According to PBEsol on rescaled r2SCAN geometries, He in an interstitial position in AlOs (Pm-3m) (at 1 bar He, assuming no compound formation) (remark: not checked against measurements) has a log₁₀ solubility of He (He/host atomic ratio) at 100 °C of -72.1, a log₁₀ solubility of He (He/host atomic ratio) at 400 °C of -42.7 and a log₁₀ solubility of He (He/host atomic ratio) at 800 °C of -29.0.
At the RPBE on rescaled r2SCAN geometries level, interstitial He in TiAlN2 (I41/amd) (under 1 bar of He, if no compound forms) (remark: not checked against measurements) shows a log₁₀ solubility of He (He/host atomic ratio) at 100 °C of -77.6, a log₁₀ solubility of He (He/host atomic ratio) at 400 °C of -45.9 and a log₁₀ solubility of He (He/host atomic ratio) at 800 °C of -31.2.